crystal & system & functional & remark & activation energy [eV] & effective energy barrier including the desorption step (largest climb from any state to any later state) [eV] \\
\hline
Si(001)-(2×1) with H on the surrounding sites and one subsurface Ge atom right under the reaction site & reaction Cl* + H* → HCl(g) (recombinative desorption) at neighbouring atoms of two dimers in one row (Si-Cl and Si-H), 2.36 nm² supercell & RPBE//r2SCAN+rVV10 & r2SCAN+rVV10 missed its lab check on barriers; the products lie above the transition state & 2.72 & 2.85 \\